DFT results

formula & space group & theory & result \\
\hline
CaBi3O4Te2 & Cmcm & r2SCAN meta-GGA & ρ_calc 7.82 g/cm3; formation energy ΔE_cp relative to the most competing phases 41 meV/atom; atomisation energy per atom 3.84 eV per atom; total density of states (TDOS) at E_F 0.24 per eV per atom \\
CrRhTeO₆ & P-42₁m & r²SCAN+U & ΔH_f -1.50 eV per atom \\
silver selenide (AgSe₅) & C2 & r2SCAN meta-GGA & cell volume per atom 27.8 Å³/atom \\
pyrite-type CdO₂ & - & r²SCAN+rVV10 & incompressibility 132 GPa \\